DFT-r2SCAN predicts that WB2P4 in P6_3mc has a shear modulus of 127 GPa and a Young's modulus of 303 GPa.